Relaxed structures from a DFT study of Ge on C's site at the 30° Shockley partial in C (Fd-3m)

They can include metastable forms and reference structures, such as a clean host or a free molecule. Learned potentials proposed many of the starting structures, and made any amorphous part.

The defect in the dipole's cell (C575Ge, charge -2), relaxed in r2SCAN:
576
Lattice="13.4648 -12.3769 0.6472 12.7765 12.3769 -0.4994 0 0 10.0687" pbc="T T T"
C 7.857 4.353 -0.154
C 7.857 5.913 -0.168
C 10.809 3.853 -0.053
C 16.613 4.39 -0.072
C 12.253 5.912 -0.051
C 16.605 5.918 -0.086
C 9.328 6.43 -0.105
C 18.052 6.434 -0.132
C 9.341 7.983 -0.088
C 9.399 1.783 -0.02
C 13.766 1.804 0.02
C 10.843 2.311 -0.013
C 15.199 2.327 -0.001
C 15.173 3.866 -0.039
C 12.263 4.37 -0.041
C 13.708 6.425 -0.048
C 13.717 7.964 -0.035
C 10.816 8.489 -0.041
C 15.168 8.474 -0.045
C 10.856 10.034 0.006
C 15.193 10.012 -0.01
C 12.33 10.548 0.031
C 8.114 -0.292 0.135
C 12.389 -0.26 0.091
C 16.674 -0.234 0.126
C 9.504 0.238 0.079
C 13.817 0.259 0.077
C 8.14 -1.854 0.206
C 16.829 -1.791 0.2
C 17.998 0.344 0.226
C 18.378 -4.379 0.328
C 6.734 -3.941 0.309
C 6.733 -2.455 0.301
C 5.278 -4.428 0.371
C 19.868 -3.875 0.42
C 19.862 -2.337 0.407
C 3.851 -1.858 0.466
C 21.39 -1.793 0.594
C 3.886 -0.28 0.558
C 2.507 0.252 0.62
C 2.63 1.816 0.74
C 25.879 -0.262 0.759
C 21.524 -0.232 0.784
C 24.457 0.265 0.79
C 20.18 0.376 0.816
C 4.129 2.317 0.805
C 4.16 3.862 0.867
C 20.229 1.864 1.014
C 21.66 2.373 0.955
C 21.675 3.9 0.989
C 5.643 4.356 0.983
C 8.606 3.842 1.144
C 18.784 4.406 1.105
C 18.78 5.928 1.103
C 7.124 6.434 1.061
C 6.025 -0.436 1.201
C 7.181 1.745 1.157
C 8.636 2.295 1.191
C 17.356 2.37 1.229
C 12.997 3.857 1.229
C 17.337 3.893 1.185
C 10.068 4.366 1.183
C 14.443 4.375 1.219
C 10.06 5.914 1.172
C 14.433 5.912 1.206
C 11.524 6.427 1.201
C 15.881 6.427 1.185
C 11.537 7.971 1.218
C 15.887 7.958 1.193
C 13 8.482 1.233
C 11.65 0.252 1.34
C 15.948 0.263 1.35
C 11.587 1.796 1.272
C 15.928 1.819 1.268
C 13.028 2.316 1.265
C 13.036 10.025 1.274
C 14.493 10.54 1.276
C 11.746 -10.544 1.373
C 13.205 -10.029 1.38
C 13.237 -8.486 1.425
C 14.7 -7.975 1.446
C 13.229 -3.861 1.446
C 13.193 -2.32 1.416
C 10.284 -1.816 1.42
C 14.63 -1.801 1.415
C 10.222 -0.272 1.364
C 14.542 -0.253 1.364
C 18.903 -0.209 1.378
C 7.345 0.203 1.352
C 10.345 -7.965 1.459
C 10.35 -6.431 1.474
C 14.71 -6.431 1.467
C 11.797 -5.915 1.458
C 16.174 -5.921 1.503
C 11.784 -4.377 1.452
C 16.164 -4.373 1.497
C 8.884 -3.883 1.494
C 17.627 -3.854 1.542
C 8.858 -2.346 1.464
C 17.594 -2.303 1.502
C 6.008 -1.909 1.548
C 19.058 -1.764 1.543
C 19.117 -6.458 1.63
C 7.453 -5.938 1.554
C 7.448 -4.418 1.552
C 20.598 -4.387 1.709
C 4.556 -3.914 1.654
C 4.572 -2.392 1.669
C 22.078 -3.871 1.807
C 4.739 0.214 1.792
C 22.107 -2.318 1.861
C 23.605 -1.816 1.92
C 1.786 -0.269 1.858
C 0.369 0.259 1.892
C 23.706 -0.252 2.031
C 22.29 0.276 2.07
C 4.865 1.766 2.059
C 22.358 1.838 2.173
C 6.384 2.247 2.306
C 19.521 2.376 2.343
C 6.384 3.822 2.291
C 19.508 3.896 2.334
C 20.955 4.407 2.277
C 7.858 4.352 2.364
C 16.615 4.394 2.447
C 7.857 5.913 2.35
C 16.606 5.922 2.433
C 9.327 6.431 2.413
C 18.054 6.434 2.383
C 9.339 7.986 2.43
C 9.39 1.781 2.5
C 13.766 1.804 2.539
C 18.104 1.838 2.474
C 10.84 2.309 2.506
C 15.202 2.326 2.517
C 10.808 3.852 2.465
C 15.174 3.867 2.479
C 12.262 4.37 2.476
C 12.253 5.912 2.465
C 13.708 6.426 2.468
C 13.719 7.966 2.48
C 10.815 8.49 2.476
C 15.173 8.477 2.47
C 10.853 10.035 2.523
C 15.206 10.018 2.504
C 12.326 10.548 2.547
C 13.913 -10.55 2.624
C 12.391 -0.26 2.613
C 16.733 -0.242 2.609
C 9.464 0.239 2.61
C 13.814 0.258 2.599
C 18.163 0.28 2.595
C 11.032 -10.024 2.656
C 15.386 -10.035 2.652
C 11.061 -8.483 2.698
C 15.423 -8.492 2.705
C 12.515 -7.97 2.693
C 12.524 -6.429 2.712
C 9.624 -5.923 2.746
C 13.979 -5.915 2.72
C 9.614 -4.39 2.74
C 13.967 -4.373 2.715
C 11.052 -3.867 2.711
C 15.421 -3.857 2.732
C 11.021 -2.326 2.681
C 15.383 -2.314 2.696
C 8.117 -1.835 2.727
C 12.454 -1.805 2.662
C 16.83 -1.788 2.709
C 8.022 -0.301 2.662
C 16.898 -7.988 2.758
C 8.179 -6.447 2.785
C 16.909 -6.437 2.78
C 18.378 -4.363 2.84
C 6.715 -3.899 2.829
C 6.7 -2.354 2.822
C 18.381 -5.926 2.85
C 5.275 -4.419 2.888
C 19.855 -3.834 2.912
C 19.85 -2.256 2.897
C 3.886 -1.857 2.979
C 21.378 -1.768 3.115
C 3.992 -0.3 3.061
C 2.556 0.247 3.117
C 2.642 1.812 3.25
C 25.871 -0.261 3.276
C 21.514 -0.217 3.327
C 24.449 0.266 3.309
C 4.135 2.31 3.316
C 4.164 3.861 3.38
C 21.663 2.376 3.483
C 21.678 3.901 3.508
C 5.644 4.358 3.498
C 20.243 0.411 3.643
C 20.239 1.866 3.581
C 18.786 4.406 3.622
C 18.78 5.928 3.618
C 7.121 6.446 3.571
C 7.159 1.737 3.684
C 8.629 2.288 3.71
C 17.375 2.344 3.73
C 8.602 3.838 3.662
C 12.997 3.858 3.745
C 17.346 3.882 3.692
C 10.067 4.364 3.7
C 14.442 4.376 3.735
C 10.06 5.912 3.688
C 14.433 5.913 3.723
C 11.525 6.426 3.717
C 15.879 6.43 3.701
C 11.539 7.97 3.732
C 15.884 7.958 3.711
C 13.002 8.482 3.748
C 18.947 -0.201 3.849
C 11.65 0.252 3.85
C 16 0.267 3.849
C 11.588 1.797 3.788
C 15.944 1.814 3.779
C 13.028 2.317 3.781
C 13.041 10.025 3.786
C 14.499 10.54 3.787
C 11.743 -10.544 3.889
C 13.203 -10.027 3.895
C 13.237 -8.484 3.941
C 13.196 -2.317 3.933
C 10.285 -1.816 3.932
C 14.637 -1.798 3.93
C 10.227 -0.27 3.872
C 14.567 -0.254 3.87
C 7.269 0.201 3.937
C 10.345 -7.964 3.977
C 14.7 -7.973 3.962
C 10.351 -6.43 3.991
C 14.711 -6.429 3.984
C 11.798 -5.914 3.975
C 16.175 -5.917 4.019
C 11.785 -4.376 3.969
C 16.167 -4.368 4.013
C 8.884 -3.884 4.004
C 13.231 -3.859 3.963
C 8.86 -2.346 3.975
C 17.601 -2.293 4.013
C 19.118 -6.452 4.144
C 7.454 -5.939 4.06
C 7.449 -4.419 4.057
C 17.631 -3.844 4.057
C 19.064 -1.74 4.051
C 20.593 -4.36 4.216
C 4.551 -3.917 4.175
C 4.562 -2.398 4.205
C 5.982 -1.905 4.158
C 22.077 -3.861 4.322
C 22.104 -2.306 4.377
C 23.61 -1.812 4.439
C 1.802 -0.27 4.36
C 4.66 0.221 4.375
C 0.386 0.26 4.393
C 5.97 -0.433 4.523
C 23.727 -0.25 4.559
C 22.303 0.285 4.605
C 4.844 1.776 4.588
C 22.369 1.848 4.694
C 6.377 2.259 4.826
C 6.381 3.826 4.808
C 20.957 4.419 4.796
C 19.522 2.396 4.869
C 19.508 3.915 4.862
C 7.857 4.354 4.878
C 7.857 5.915 4.862
C 16.605 5.921 4.944
C 9.329 6.431 4.926
C 18.052 6.436 4.898
C 9.343 7.984 4.942
C 9.399 1.783 5.014
C 18.108 1.846 4.983
C 10.843 2.311 5.022
C 15.204 2.325 5.028
C 10.809 3.853 4.981
C 15.175 3.866 4.991
C 12.263 4.371 4.993
C 16.614 4.394 4.955
C 12.254 5.912 4.982
C 13.708 6.426 4.985
C 13.718 7.965 4.998
C 10.82 8.488 4.99
C 15.169 8.475 4.988
C 10.865 10.03 5.035
C 15.194 10.013 5.023
C 13.922 -10.549 5.134
C 12.39 -0.26 5.125
C 16.75 -0.236 5.123
C 9.503 0.237 5.114
C 13.82 0.258 5.108
C 18.184 0.293 5.072
C 13.768 1.804 5.051
C 12.34 10.547 5.06
C 11.042 -10.02 5.175
C 15.391 -10.035 5.164
C 11.067 -8.478 5.215
C 15.426 -8.491 5.219
C 12.519 -7.967 5.21
C 12.527 -6.426 5.228
C 13.981 -5.913 5.237
C 13.97 -4.371 5.232
C 11.053 -3.864 5.228
C 15.425 -3.854 5.248
C 11.02 -2.324 5.198
C 15.389 -2.31 5.213
C 8.14 -1.854 5.24
C 12.454 -1.804 5.178
C 16.839 -1.781 5.224
C 8.113 -0.292 5.169
C 16.9 -7.988 5.273
C 8.18 -6.435 5.302
C 16.911 -6.435 5.296
C 9.625 -5.917 5.263
C 9.613 -4.386 5.256
C 6.734 -3.941 5.341
C 6.733 -2.455 5.334
C 18.383 -5.923 5.366
C 5.278 -4.426 5.402
C 18.381 -4.357 5.355
C 19.857 -3.826 5.427
C 19.855 -2.242 5.417
C 3.852 -1.857 5.499
C 21.385 -1.761 5.634
C 3.887 -0.28 5.59
C 2.509 0.253 5.652
C 25.905 -0.261 5.784
C 24.502 0.265 5.811
C 2.631 1.817 5.772
C 4.13 2.318 5.838
C 21.553 -0.205 5.861
C 4.161 3.864 5.9
C 21.681 2.397 6
C 21.688 3.918 6.026
C 5.643 4.358 6.015
C 20.236 1.936 6.102
C 18.78 4.434 6.135
C 18.776 5.944 6.135
C 7.125 6.44 6.082
C 6.025 -0.436 6.235
C 7.181 1.745 6.191
C 8.636 2.295 6.225
C 17.362 2.374 6.233
C 8.606 3.842 6.177
C 17.339 3.898 6.199
C 10.068 4.366 6.216
C 10.061 5.913 6.204
C 14.434 5.913 6.239
C 11.525 6.427 6.235
C 15.881 6.428 6.218
C 15.887 7.959 6.226
C 11.588 1.797 6.305
C 15.937 1.822 6.29
C 13.03 2.316 6.297
C 12.998 3.858 6.262
C 14.444 4.375 6.251
C 11.539 7.97 6.251
C 13.002 8.482 6.267
C 13.041 10.025 6.307
C 14.497 10.539 6.31
C 11.767 -10.539 6.401
C 13.216 -10.025 6.41
C 13.199 -2.316 6.45
C 14.641 -1.796 6.446
C 10.223 -0.271 6.398
C 14.562 -0.25 6.376
C 18.896 -0.171 6.352
C 7.344 0.203 6.387
C 11.652 0.253 6.373
C 15.982 0.27 6.355
C 20.263 0.468 6.444
C 13.244 -8.482 6.457
C 10.354 -7.954 6.493
C 14.704 -7.972 6.478
C 10.355 -6.423 6.507
C 14.714 -6.427 6.501
C 11.801 -5.91 6.491
C 16.177 -5.916 6.536
C 11.788 -4.373 6.486
C 16.169 -4.366 6.53
C 8.885 -3.88 6.527
C 13.233 -3.857 6.48
C 8.859 -2.344 6.498
C 17.605 -2.288 6.534
C 10.285 -1.815 6.454
C 7.454 -5.93 6.586
C 7.449 -4.413 6.585
C 17.634 -3.843 6.574
C 6.008 -1.908 6.582
C 19.061 -1.734 6.575
C 19.119 -6.453 6.66
C 20.602 -4.377 6.724
C 4.555 -3.913 6.687
C 4.572 -2.391 6.703
C 22.085 -3.87 6.832
C 4.738 0.214 6.827
C 22.123 -2.321 6.886
C 23.632 -1.821 6.944
C 1.794 -0.269 6.893
C 0.383 0.26 6.925
C 23.795 -0.256 7.039
C 22.438 0.274 7.079
C 4.865 1.766 7.093
C 22.421 1.866 7.198
C 6.384 2.247 7.34
C 6.384 3.823 7.324
C 20.963 4.434 7.311
C 19.512 2.473 7.357
C 19.501 3.954 7.37
C 7.858 4.353 7.395
C 7.858 5.914 7.38
C 9.329 6.43 7.444
C 18.052 6.442 7.418
C 18.086 0.37 7.501
C 9.39 1.782 7.534
C 18.081 1.881 7.473
C 10.841 2.309 7.54
C 15.202 2.327 7.545
C 10.808 3.852 7.498
C 15.174 3.867 7.51
C 12.263 4.37 7.51
C 16.613 4.392 7.475
C 12.254 5.912 7.5
C 16.605 5.922 7.464
C 13.709 6.426 7.503
C 9.343 7.982 7.461
C 13.72 7.966 7.516
C 10.819 8.488 7.51
C 15.174 8.477 7.506
C 15.207 10.017 7.54
C 12.397 -0.258 7.642
C 16.727 -0.218 7.63
C 9.465 0.24 7.644
C 13.824 0.26 7.624
C 13.769 1.805 7.568
C 10.862 10.032 7.556
C 12.334 10.547 7.582
C 13.921 -10.548 7.657
C 11.067 -10.007 7.684
C 15.39 -10.034 7.686
C 11.079 -8.468 7.73
C 15.425 -8.491 7.739
C 12.525 -7.961 7.726
C 12.53 -6.422 7.745
C 13.972 -4.369 7.749
C 11.055 -3.863 7.744
C 11.024 -2.324 7.715
C 15.395 -2.307 7.733
C 12.457 -1.803 7.695
C 16.85 -1.775 7.746
C 8.022 -0.3 7.697
C 16.899 -7.988 7.791
C 8.184 -6.431 7.819
C 16.91 -6.437 7.813
C 9.629 -5.913 7.78
C 13.983 -5.911 7.754
C 9.617 -4.384 7.773
C 15.426 -3.854 7.766
C 8.117 -1.834 7.762
C 18.382 -5.926 7.882
C 5.274 -4.414 7.923
C 18.382 -4.366 7.87
C 6.715 -3.896 7.864
C 19.873 -3.855 7.93
C 6.7 -2.353 7.856
C 19.88 -2.302 7.94
C 3.886 -1.857 8.015
C 20.476 0.523 7.986
C 21.427 -1.781 8.135
C 3.992 -0.3 8.097
C 2.556 0.247 8.155
C 25.888 -0.261 8.315
C 21.687 -0.203 8.277
C 24.48 0.267 8.34
C 2.642 1.812 8.285
C 4.135 2.31 8.351
C 4.163 3.86 8.414
C 20.302 1.943 8.496
C 21.707 2.426 8.498
C 21.7 3.933 8.539
C 5.644 4.356 8.532
C 7.124 6.438 8.605
C 7.159 1.738 8.719
C 8.629 2.289 8.744
C 8.602 3.839 8.696
C 17.34 3.887 8.727
C 10.067 4.364 8.734
C 18.779 4.426 8.656
C 10.06 5.912 8.723
C 18.776 5.939 8.656
C 15.88 6.427 8.737
C 15.885 7.956 8.746
C 11.589 1.797 8.821
C 15.932 1.819 8.813
C 13.029 2.316 8.815
C 17.356 2.352 8.765
C 12.998 3.857 8.779
C 14.443 4.375 8.769
C 14.433 5.912 8.757
C 11.525 6.426 8.753
C 11.538 7.97 8.769
C 13.002 8.482 8.784
C 13.039 10.025 8.824
C 14.497 10.539 8.825
C 11.759 -10.54 8.923
C 13.211 -10.025 8.931
C 10.229 -0.27 8.905
C 14.563 -0.25 8.9
C 11.654 0.253 8.882
C 15.984 0.276 8.883
C 13.241 -8.483 8.976
C 14.701 -7.973 8.997
C 10.36 -7.946 9.009
C 10.359 -6.42 9.025
C 14.711 -6.431 9.019
C 11.803 -5.908 9.009
C 11.789 -4.372 9.003
C 16.163 -4.379 9.048
C 8.885 -3.882 9.039
C 13.233 -3.857 8.997
C 8.861 -2.345 9.01
C 13.198 -2.316 8.966
C 10.286 -1.815 8.966
C 14.639 -1.796 8.964
Ge 19.17 -0.141 9.029
C 7.269 0.202 8.971
C 7.454 -5.933 9.096
C 16.173 -5.923 9.054
C 7.449 -4.415 9.093
C 17.621 -3.865 9.094
C 17.612 -2.323 9.067
C 19.118 -6.455 9.178
C 4.551 -3.916 9.212
C 4.562 -2.398 9.241
C 19.124 -1.951 9.163
C 5.982 -1.905 9.193
C 20.602 -4.38 9.254
C 22.082 -3.872 9.354
C 22.119 -2.322 9.408
C 1.799 -0.27 9.402
C 4.66 0.22 9.411
C 0.381 0.259 9.435
C 23.614 -1.817 9.471
C 5.97 -0.433 9.558
C 23.724 -0.249 9.581
C 22.309 0.288 9.612
C 4.843 1.775 9.623
C 22.372 1.854 9.722
C 6.381 3.826 9.844
C 20.958 4.417 9.827
C 6.377 2.259 9.861
C 19.515 2.382 9.876
C 19.506 3.906 9.876
C 18.063 1.861 10.052
C 13.919 -10.55 10.173
C 11.043 -10.018 10.208
C 15.389 -10.037 10.202
C 11.068 -8.477 10.249
C 12.519 -7.967 10.245
C 11.02 -2.324 10.232
C 15.384 -2.316 10.249
C 12.454 -1.804 10.212
C 15.424 -8.494 10.255
C 16.898 -7.992 10.308
C 8.179 -6.436 10.337
C 12.526 -6.427 10.264
C 16.909 -6.442 10.331
C 9.625 -5.918 10.298
C 13.98 -5.915 10.272
C 9.613 -4.386 10.291
C 13.968 -4.374 10.267
C 11.052 -3.864 10.262
C 15.42 -3.86 10.283
C 18.38 -5.933 10.403
